DFT results

When a surface Ti atom (bonded to 5 O, and to N of the adsorbate; 1.6 Å below the adsorbate-free surface's top heavy atom) beside intact adsorbed benzotriazole on (001)-oriented anatase TiO$_{2}$ after surface hydroxylation (4.7 × 10¹⁴ terminal OH groups/cm²) (0.78 nm⁻² coverage) is calculated with r2SCAN+rVV10 (remark: the real surface's full reconstruction is left out), the distance from Ti to its nearest bonded O neighbour is 1.84 Å, the maximum Ti–O bond length is 1.97 Å and the length of the Ti-N bond to the adsorbed species is 2.35 Å.